DFT results

r²SCAN predicts that the nitrogen–copper complex (NAs–CuGa) in zinc-blende gallium monoarsenide in F-43m (charge -2, C3v symmetry, local vibrational mode: the highest of 2, 2-fold degenerate) has a change in harmonic vibrational frequency on ¹⁵N labelling of the ¹⁴N atom of the defect of -16.5 cm⁻¹. r²SCAN gives C on O's site next to La on Zr's site in monoclinic ZrO2 in P21/c (charge +3, at a 3-fold site of O, C1 symmetry, local vibrational mode: the 2nd highest of 3, an asymmetric O-C-O stretch) (remark: its lab check passed, but had no case like this; the structure may be metastable in r2SCAN) a harmonic isotope shift ν(¹³C) − ν(¹²C) for substitution of the defect C atom of -30.5 cm⁻¹. r²SCAN predicts that the vacancy–nitrogen complex (VLa–NO) in A-type lanthanum sesquioxide (charge +4, at a 4-fold site of O, C1 symmetry, local vibrational mode: the 5th highest of 6, mostly of atoms other than the defect's N) (remark: its lab check passed, but had no case like this) has a change in harmonic vibrational frequency on ¹⁵N labelling of the ¹⁴N atom of the defect of -2.0 cm⁻¹. r²SCAN predicts that Al on Y's site next to Hf on Y's site in cubic Y2O3 in Ia-3 (charge +1, C1 symmetry, local vibrational mode: the 2nd highest of 2 found about its light atoms, mostly of atoms other than the defect's Al) (remark: its lab check passed, but had no case like this; the structure may be metastable in r2SCAN) has a ¹⁶O → ¹⁸O isotope shift of the harmonic frequency for an O atom 1.82 Å from the defect Al atom of -17.4 cm⁻¹. r²SCAN predicts that the silicon–manganese complex (SiGa–MnGa) in α-gallium mononitride (charge 0, Cs symmetry, local vibrational mode: the 4th highest of 8, mainly a stretch of N-Si) (remark: may lie within the host's longitudinal optical band) has a Δω_harm (²⁸Si→³⁰Si at defect Si) of -3.9 cm⁻¹. r²SCAN gives the silicon–beryllium complex (SiIn–BeGa) in CuAu-I ordered In0.5Ga0.5As (In and Ga in alternate (001) planes (the real alloy is mostly random), charge 0, C1 symmetry, local vibrational mode: the 3rd highest of 6, shared by the defect's Be and Si) a Δω_harm (²⁸Si→³⁰Si at defect Si) of -1.7 cm⁻¹. r²SCAN gives the sulfur–barium complex (SO–BaHf) in monoclinic hafnium(IV) oxide in P21/c (charge +4, at a 3-fold site of O, C1 symmetry, local vibrational mode: the 3rd highest of 3, mainly a stretch of O-S) (remark: its lab check passed, but had no case like this; may lie within the host's longitudinal optical band) a Δω_harm (³²S → ³⁴S, defect S atom) of -7.5 cm⁻¹. r²SCAN gives Ga on Hf's site next to Si on Hf's site in HfZrO4 in Pc (polar orthorhombic phase, Hf and Zr in alternate (001) planes, charge -1, C1 symmetry, local vibrational mode: the highest of 3, mainly a stretch of O-Si) (remark: its lab check passed, but had no case like this) a Δω_harm (²⁸Si→³⁰Si at defect Si) of -10.5 cm⁻¹ and a ¹⁶O → ¹⁸O isotope shift of the harmonic frequency for an O atom 1.64 Å from the defect Si atom of -15.6 cm⁻¹. r²SCAN predicts that the silicon–boron complex (SiGe–BGe) in alpha-germanium (at the measured lattice, charge -1, C3v symmetry, local vibrational mode: the 3rd highest of 4, 2-fold degenerate) has a Δω_harm (²⁸Si→³⁰Si at defect Si) of -9.3 cm⁻¹. r²SCAN gives the nitrogen–fluorine complex (NS–FS) in molybdenite (moly disulfide) in P63/mmc (2H polytype, at the measured lattice, charge 0, C3v symmetry, local vibrational mode: the highest of 3) a change in harmonic vibrational frequency on ¹⁵N labelling of the ¹⁴N atom of the defect of -16.4 cm⁻¹. r²SCAN predicts that a magnesium dopant on a silicon site (MgSi) in 4H-carborundum (4H polytype, charge -1, nearly C3v symmetry, local vibrational mode: the 2nd highest of 4, mostly of atoms other than the defect's Mg, in a phonon gap) (remark: its lab check passed, but had no case like this) has a ²⁴Mg → ²⁶Mg isotope shift of the harmonic frequency (defect Mg atom substituted) of -1.9 cm⁻¹ and a Δν_harm (¹²C→¹³C, one C at 2.07 Å from defect Mg) of -15.4 cm⁻¹. r²SCAN predicts that Y on Al's site next to interstitial H in wurtzite AlN in P63mc (charge -1, Cs symmetry, local vibrational mode: the 2nd highest of 3) has a Δω_harm (H→D at the defect) of -425.7 cm⁻¹ and a harmonic frequency ratio r = ω(H)/ω(D) for deuterium substitution of the defect's hydrogen of 1.385. r²SCAN predicts that the hydrogen interstitial (H_i) in fluorite calcium difluoride (charge +1, D2h symmetry, local vibrational mode: the 2nd highest of 3, a bend or wag of H across its bonds to F and F) has a Δω_harm (H→D at the defect) of -471.2 cm⁻¹ and a harmonic frequency ratio r = ω(H)/ω(D) for deuterium substitution of the defect's hydrogen of 1.405. r²SCAN gives the antimony–boron complex (SbSi–BSi) in zinc-blende Si0.5Ge0.5 (an ordered alloy, charge 0, Cs symmetry, local vibrational mode: the 2nd highest of 3) a ¹¹B→¹⁰B isotope shift of the harmonic frequency for the defect's B atom of 24.6 cm⁻¹. r²SCAN predicts that the hydrogen–vacancy complex (H_i–V_S) in cubic zinc monosulfide (charge -1, C2v symmetry, local vibrational mode: the 3rd highest of 3, a bend or wag of H across its bonds to Zn and Zn) (remark: the cell may be too small) has a Δω_harm (H→D at the defect) of -162.4 cm⁻¹ and a harmonic frequency ratio r = ω(H)/ω(D) for deuterium substitution of the defect's hydrogen of 1.369. r²SCAN gives Mo on In's site next to interstitial O in bixbyite In2O3 in Ia-3 (charge +1, C1 symmetry, local vibrational mode: the 6th highest of 6, mostly of atoms other than the defect's O, in a phonon gap) (remark: its lab check passed, but had no case like this) a harmonic wavenumber shift Δν on substituting ¹⁸O for ¹⁶O at the defect's oxygen site of -1.3 cm⁻¹. r²SCAN gives interstitial H in ZrSiO4 in I41/amd (charge -1, C2h symmetry, local vibrational mode: the highest of 2) (remark: rough, as the stretch pulls hard on its neighbours) a Δω_harm (H→D at the defect) of -604.9 cm⁻¹ and a harmonic frequency ratio r = ω(H)/ω(D) for deuterium substitution of the defect's hydrogen of 1.392. r²SCAN gives the sulfur–aluminum complex (SO–AlSi) in alpha-quartz silicon(IV) oxide (charge +3, C1 symmetry, local vibrational mode: the only one, mainly a stretch of O-S, in a phonon gap) (remark: its lab check passed, but had no case like this; the structure may be metastable in r2SCAN) a Δω_harm (³²S → ³⁴S, defect S atom) of -7.1 cm⁻¹ and a ¹⁶O → ¹⁸O isotope shift of the harmonic frequency for an O atom 1.57 Å from the defect S atom of -32.6 cm⁻¹. r²SCAN predicts that the hydrogen–strontium complex (H_i–Sr_La) in rhombohedral perovskite lanthanum aluminium oxide (charge 0, C1 symmetry, local vibrational mode: the 2nd highest of 3, a bend or wag of H across its bond to O) has a Δω_harm (H→D at the defect) of -314.6 cm⁻¹ and a harmonic frequency ratio r = ω(H)/ω(D) for deuterium substitution of the defect's hydrogen of 1.379. r²SCAN predicts that B on Si's site in Si2N2O in Cmc21 (charge +1, C1 symmetry, local vibrational mode: the highest of 3, in a phonon gap) (remark: its lab check passed, but had no case like this) has a ¹¹B→¹⁰B isotope shift of the harmonic frequency for the defect's B atom of 8.7 cm⁻¹. r²SCAN predicts that the hydrogen–tin complex (H_i–Sn_In) in zinc-blende indium monophosphide (charge 0, C3v symmetry, local vibrational mode: the highest of 4, mainly a stretch of P-H) has a Δω_harm (H→D at the defect) of -627.9 cm⁻¹ and a harmonic frequency ratio r = ω(H)/ω(D) for deuterium substitution of the defect's hydrogen of 1.395. r²SCAN predicts that the vacancy–nitrogen complex (VTe–NTe) in ZnTe (zinc telluride) in F-43m (charge +1, Cs symmetry, local vibrational mode: the 3rd highest of 6 found about its light atoms, mainly a stretch of Zn-N) (remark: the structure may be metastable in r2SCAN; further local modes may be missing) has a change in harmonic vibrational frequency on ¹⁵N labelling of the ¹⁴N atom of the defect of -14.7 cm⁻¹. r²SCAN predicts that the oxygen–oxygen complex (OP–OP) in cubic gallium monophosphide (charge +2, C2v symmetry, local vibrational mode: the 6th highest of 6 found about its light atoms, shared by the defect's O and O, in a phonon gap) (remark: its lab check passed, but had no case like this) has a change in harmonic vibrational wavenumber when oxygen-18 replaces both oxygen-16 atoms of the defect of -8.7 cm⁻¹. r²SCAN gives interstitial H next to interstitial H in alpha-SnO in P4/nmm (charge +2, C1 symmetry, local vibrational mode: the 6th highest of 6, a bend or wag of H across its bond to O) (remark: the structure may be metastable in r2SCAN) a ¹⁶O → ¹⁸O isotope shift of the harmonic frequency for an O atom 0.98 Å from the defect H atom of -0.9 cm⁻¹. r²SCAN gives the hydrogen–sulfur complex (H_i–S_C) in diamond (carbon) (charge -1, Cs symmetry, local vibrational mode: the highest of 3, mainly a stretch of S-H) a Δω_harm (H→D at the defect) of -886.7 cm⁻¹, a harmonic frequency ratio r = ω(H)/ω(D) for deuterium substitution of the defect's hydrogen of 1.398 and an isotopic shift of the harmonic frequency on replacing ³²S with ³⁴S at one site 1.28 Å from the H atom of the defect of -1.9 cm⁻¹. r²SCAN gives the oxygen–silicon complex (O_i–Si_Ga) in beta-gallium sesquioxide (charge +1, at a 4-fold site of Ga and a 3-fold site of O, Cs symmetry, local vibrational mode: the highest of 5, mainly a stretch of O-O) (remark: its lab check passed, but had no case like this) a Δω_harm (²⁸Si→³⁰Si at defect Si) of -0.7 cm⁻¹, a harmonic wavenumber shift Δν on substituting ¹⁸O for ¹⁶O at the defect's oxygen site of -26.7 cm⁻¹ and a change in harmonic vibrational wavenumber when one ¹⁶O located 1.43 Å from the defect's oxygen is replaced by ¹⁸O of -29.2 cm⁻¹. r²SCAN gives the hydrogen–nitrogen complex (H_i–N_O) in cuprite red copper oxide (charge 0, Cs symmetry, local vibrational mode: the 5th highest of 5, in a phonon gap) (remark: its lab check passed, but had no case like this; the structure may be metastable in r2SCAN) a Δω_harm (H→D at the defect) of -25.3 cm⁻¹, a harmonic frequency ratio r = ω(H)/ω(D) for deuterium substitution of the defect's hydrogen of 1.054 and a change in harmonic vibrational frequency on ¹⁵N labelling of the ¹⁴N atom of the defect of -11.1 cm⁻¹.